{"formula": "antiperovskite Sr3SnO", "sg": "Pm-3m", "case": "Lu substituting for Sr, 1 in 24", "xc": "HSE06", "remark": "doubtful", "substitution energy [eV]": 0.62}
{"formula": "hexagonal Sn3CuAu4", "sg": "P-6m2, hexagonal", "case": "point defect Ni_Cu, site fraction 1/4", "xc": "PBEsol", "substitution energy [eV]": 0.51}
{"formula": "zinc-blende GaSb", "sg": "F-43m", "case": "P substituting for Sb, 1 in 16", "xc": "MACE-MPA-0 (machine-learned potential)", "substitution energy [eV]": -0.27}
{"formula": "rhombohedral Ag3NO3Se", "sg": "R3c, rhombohedral", "case": "point defect Sn_Se, site fraction 1/4", "xc": "PBEsol", "remark": "doubtful", "substitution energy [eV]": -0.29}
{"formula": "cubic Pt4LaCa", "sg": "F-43m, cubic", "case": "point defect Ni_Pt, site fraction 1/16", "xc": "optB88-vdW", "remark": "doubtful: it includes the strain energy of another functional's geometry", "substitution energy [eV]": 0.81}
{"formula": "tetragonal AlZn5Ag2", "sg": "I4/mmm, tetragonal", "case": "point defect Li_Zn (next to 4 Ag, 2 Al and 6 Zn), site fraction 1/20", "xc": "r2SCAN", "substitution energy [eV]": -0.79}
{"formula": "TiTaCo2Al4", "sg": "P4mm", "case": "Zr substituting for Ta, 1 in 4", "xc": "rev-vdW-DF2", "remark": "doubtful: it includes the strain energy of another functional's geometry", "substitution energy [eV]": -0.38}
{"formula": "monoclinic niobium(IV) selenide", "sg": "Cm, monoclinic", "case": "point defect Sb_Se (site 2 of 2), site fraction 1/24", "xc": "BEEF-vdW", "remark": "doubtful: it includes the strain energy of another functional's geometry", "substitution energy [eV]": 1.63}
{"formula": "monoclinic Al6Ag6Ca", "sg": "C2/m, monoclinic", "case": "point defect Cd_Ag (site 3 of 3), site fraction 1/12", "xc": "SevenNet-l3i5 (machine-learned potential)", "substitution energy [eV]": 0.37}
{"formula": "orthorhombic Ga3CuBa2Ge4", "sg": "C222, orthorhombic", "case": "point defect Si_Ga (4-fold site), site fraction 1/9", "xc": "SevenNet-0 (machine-learned potential)", "remark": "doubtful: it relaxed to a cell whose proportions differ from the given one's by over 8%", "substitution energy [eV]": 0.63}
{"formula": "trigonal ZrHf3S5Se3", "sg": "P3m1, trigonal", "case": "point defect Bi_Hf (site 2 of 3), site fraction 1/9", "xc": "SevenNet-0+D3(BJ) (machine-learned potential)", "substitution energy [eV]": 4.26}
{"formula": "hexagonal titanium(II) sulfide", "sg": "P-6m2, hexagonal", "case": "point defect I_S, site fraction 1/27", "xc": "r²SCAN+SOC", "substitution energy [eV]": 4.01}
{"formula": "hexagonal CuAuBa", "sg": "P-6m2, hexagonal", "case": "point defect Ni_Au, site fraction 1/8", "xc": "LDA", "remark": "doubtful: it includes the strain energy of another functional's geometry", "substitution energy [eV]": 1.62}
{"formula": "orthorhombic CuPd4Sr2Ge3", "sg": "C222, orthorhombic", "case": "point defect Fe_Pd (site 2 of 3), site fraction 1/12", "xc": "PBEsol", "substitution energy [eV]": 1.08}
{"formula": "chalcopyrite copper gallium disulfide", "sg": "I-42d, tetragonal", "case": "point defect Ca_Cu, site fraction 1/10", "xc": "r²SCAN+rVV10", "substitution energy [eV]": -0.76}
{"formula": "triclinic MoNaO2", "sg": "P-1, triclinic", "case": "Mo-site vanadium (site 2 of 2), site fraction 1/8", "xc": "HSE06", "remark": "doubtful: the cell isn't fully relaxed", "substitution energy [eV]": -0.91}
{"formula": "MoN", "sg": "P3m1", "case": "Fe substituting for Mo, 1 in 18", "xc": "r2SCAN", "substitution energy [eV]": -0.04}
{"formula": "TlLaI", "case": "point defect Sr_La in a sheet, site fraction 1/8", "xc": "PBEsol+D3", "remark": "doubtful: a reported test of magnetic order or of stability may not show what is said of it", "substitution energy [eV]": -0.20}
{"formula": "orthorhombic SnZn4La2Ge3", "sg": "C222, orthorhombic", "case": "point defect Si_Ge (4-fold site), site fraction 1/9", "xc": "optB88-vdW", "remark": "doubtful: it includes the strain energy of another functional's geometry", "substitution energy [eV]": 0.37}
{"formula": "Sn3Si5C6Ge2", "sg": "P1", "case": "Al substituting for Si (site 5 of 5), 1 in 10", "xc": "HSE06", "substitution energy [eV]": -1.37}
{"formula": "monoclinic BiSc4As2", "sg": "P21/m, monoclinic", "case": "point defect Pb_Bi, site fraction 1/4", "xc": "r2SCAN", "substitution energy [eV]": 0.52}
{"formula": "orthorhombic TaIrSi", "sg": "#62", "case": "Bi dopant on an Ir site, 1 out of 8", "xc": "PBEsol", "substitution energy [eV]": 6.63}
{"formula": "rhombohedral Zr2BiNaO6", "sg": "R3, rhombohedral", "case": "point defect S_O (4-fold site), site fraction 1/18", "xc": "MACE-MPA-0 (machine-learned potential)", "substitution energy [eV]": 2.96}
{"formula": "orthorhombic ZnHg2Cd2S5", "sg": "F222, orthorhombic", "case": "point defect Ga_Hg, site fraction 1/6", "xc": "r²SCAN+D3(BJ)", "substitution energy [eV]": -0.41}
{"formula": "monoclinic Sn3AlCa4", "sg": "C2/c, monoclinic", "case": "point defect Sc_Ca, site fraction 1/16", "xc": "HSE06", "substitution energy [eV]": 0.55}
{"formula": "tetragonal CoTa4P", "sg": "P4/mcc, tetragonal", "case": "point defect As_P, site fraction 1/4", "xc": "PBEsol", "substitution energy [eV]": 1.16}
{"formula": "monoclinic Ga2In5As3Sb4", "sg": "Cm, monoclinic", "case": "point defect Zn_Ga (next to 1 As and 3 Sb), site fraction 1/6", "xc": "r2SCAN", "remark": "doubtful", "substitution energy [eV]": 0.42}
{"formula": "CuAlTe2", "sg": "I-42d", "case": "Fe substituting for Cu, 1 in 8", "xc": "PBEsol", "substitution energy [eV]": 1.33}
{"formula": "Sn2GeSi2", "sg": "C2/m", "case": "As substituting for Ge, 1 in 6", "xc": "rev-vdW-DF2", "remark": "doubtful: it includes the strain energy of another functional's geometry", "substitution energy [eV]": 0.31}
{"formula": "rhombohedral GaCuSr2", "sg": "R3m, rhombohedral", "case": "point defect Zr_Sr (site 1 of 2), site fraction 1/14", "xc": "r2SCAN", "substitution energy [eV]": 1.04}
{"formula": "thortveitite-type manganous pyrophosphate", "case": "point defect Au_Mn, site fraction 1/8", "xc": "HSE06", "remark": "not the ground state; doubtful: it includes the strain energy of another functional's geometry", "substitution energy [eV]": 5.88}
{"formula": "monoclinic Al7Ag2Y3", "sg": "C2/m, monoclinic", "case": "point defect Zn_Al (6-fold site), site fraction 1/21", "xc": "PBEsol", "substitution energy [eV]": 0.21}